First-principles data

When SnPbZr2O6 in No. 25 is calculated with MACE-MPA-0 (machine-learned potential), the minimum optical phonon frequency ω_min at the Γ point (imaginary modes negative) is -79.62 cm⁻¹. We ran GGA-PBEsol on CrZrCN in No. 123 and found that its incompressibility is 243 GPa. When Nb3Te4 in No. 176 (+1.5% (0001) biaxial strain, out-of-plane dimension fixed) is calculated with GGA-PBE, the mean nearest-neighbour distance is 2.804 Å, the min. Te–1NN distance is 2.783 Å and the longest Te–neighbour distance in the first coordination sphere is 3.038 Å. We ran GGA-PBEsol on In2Sb2SeTe5 in Cm and found that its calculated band gap is 0.0 eV.